Co₃Pt₅ intermetallic (No. 123), (110) slab, 7.6 Å film by DFT (PBEsol) → surface formation energy 2.52 J m-2
Nb₆WPt intermetallic (No. 139), (100) slab, 9.2 Å film by r2SCAN meta-GGA → surface formation energy 2.40 J m-2
Mg₂CdHg₅Se₂Te₆ (No. 1) by PET-MAD-S 1.6+D3(BJ) (machine-learned potential) → aggregate shear-wave velocity V_S 1.325 km/s, Debye temperature derived from elastic moduli 138.8 K
VW₄Si₃ (vanadium tungsten silicide) (No. 140) by r2SCAN+SOC → formation energy from the elements -0.28 eV atom⁻¹
InGaAl8N10 (P4/m) by DFT (PBEsol) → volume 8.9 A^3/atom
La₄GeAs₂ (No. 122), Si_Ge, 1 in 4 by HSE06 hybrid DFT → energy of substitution 0.40 eV
VCrFeSi (vanadium chromium iron silicide) (No. 216), (110) slab, 4.0 Å film by rMS-RPBEl (remark: doubtful) → work function Φ 4.35 eV
Pb₂TiNbO₆ (lead titanium niobium oxide) (No. 123), Zr_Ti, 1 in 4 by DFT (PBEsol) → energy of substitution -0.24 eV
TiS (I41md), (100) surface, 11.2 Å film by HISS → ionisation energy 4.52 eV
Y₄CS₃ (No. 139), (100) slab, 5.4 Å film by r2SCAN+D3(BJ) → surface formation energy 0.90 J m-2
Ni₃AuSb₈ (nickel gold antimonide) (No. 148), Ni_Sb× (next to 3 Ni and 1 Sb), 48-atom cell, from the pure elements by DFT (PBEsol) → formation energy 2.39 eV
Ba₄Pb₂HfO₈ (barium lead hafnium oxide) (No. 139) by r2SCAN meta-GGA → effective mass of electrons 1.00 m_0
Rh8Al (I4/mmm) by r2SCAN meta-GGA → a-axis length 8.056 Å, cell length c 3.809 Å
Cs₂HgF₆ (cesium mercury fluoride) (No. 225), V_F×, 36-atom cell by DFT (PBEsol) → electronic DOS in a window of about ±0.4 eV centered on the Fermi energy 0.604 states/eV per atom
chalcopyrite CdGeAs2 (I-42d), Te substituting for As, 1 in 16 by DFT (PBEsol) → calculated HOMO-LUMO gap 0.000 eV
Ba₂ZnSi₃ (barium zinc silicide) (No. 69), Cu_Zn, 1 in 4 by DFT (PBEsol) → energy of substitution -0.07 eV
beta-NbPt₃, Sn_Pt (site 3 of 4), 1 in 24 by DFT (PBEsol) → electronic DOS in a window of about ±0.4 eV centered on the Fermi energy 0.533 states/eV per atom
Sn₃Ge₂Si₇ (No. 156), V_Sn× (site 3 of 3), 48-atom cell by DFT (PBEsol) → calculated HOMO-LUMO gap 0.000 eV
PdAgS₄ (palladium silver sulfide) (No. 13), S_Pd×, 24-atom cell by r2SCAN meta-GGA (remark: doubtful: the cell's symmetry or starting geometry may have kept it from a lower structure) → electronic DOS in a window of about ±0.4 eV centered on the Fermi energy 0.481 states/eV per atom
Hf₂WAl₃ intermetallic (No. 166) by HISS+SOC → electronic DOS in a window of about ±0.4 eV centered on the Fermi energy 0.402 states/eV per atom
SiGe3C4 (Cm) by AM05 → calculated largest energy gap near the Fermi level 2.259 eV, calculated HOMO-LUMO gap 2.259 eV
Ti₄Rh₅Al intermetallic (No. 123), (110) slab, 8.2 Å film by r2SCAN meta-GGA → work function Φ 4.33 eV
HfZrCuSi₄ (hafnium zirconium copper silicide) (No. 63), (001) slab, 5.5 Å film by r2SCAN meta-GGA → work function Φ 4.38 eV
HfTa₄C₅ (hafnium tantalum carbide) (No. 139) by PET-OMat-S (machine-learned potential) → elastic stiffness c44 151.1 GPa, Poisson's ratio (Voigt–Reuss–Hill average) 0.240, longitudinal sound speed in the polycrystalline material 6.232 km/s, aggregate shear-wave velocity V_S 3.646 km/s, Debye temperature derived from elastic moduli 534.1 K
Ge₂Si₅C₅ (No. 156), V_Ge× (3-fold site), 48-atom cell, from the pure elements by PET-OMAD-S (machine-learned potential) → formation energy 5.82 eV
Pd₇SnPb₇ intermetallic (No. 6) by r2SCAN meta-GGA → average bond length from Pb to its 5 closest atoms 2.869 Å
Hf4ZrCo5 (P4/mmm), (110) surface, 4.4 Å film by DFT (PBEsol) (remark: doubtful) → net magnetic moment μ 0.00 μB/atom
Y₃PtIn₅ intermetallic (No. 189), (101̄0) slab, 19.2 Å film by DFT-LDA → calculated VBM–CBM gap 0.00 eV
Hf₄MoGe₃ (hafnium molybdenum germanide) (No. 140), (101) slab, 7.0 Å film by r2SCAN meta-GGA → electronic DOS in a window of about ±0.2 eV centered on the Fermi energy 0.657 states/eV per atom
ScAgCuAl intermetallic (No. 216), Ag_Al×, 32-atom cell, from the pure elements by PET-MAD-S 1.6 (machine-learned potential) → formation energy 0.70 eV
MgLa2Ge2 (P4/mbm), neutral Ge vacancy, 30-atom cell by r2SCAN meta-GGA → greatest distance moved by any host atom 0.186 Å
TaRu₃Si₂ (tantalum ruthenium silicide) (No. 123) by DFT (PBEsol) → elastic stiffness c44 87.47 GPa, Poisson's ratio (Voigt–Reuss–Hill average) 0.336, longitudinal sound speed in the polycrystalline material 6.056 km/s, aggregate shear-wave velocity V_S 3.011 km/s, Debye temperature derived from elastic moduli 424.3 K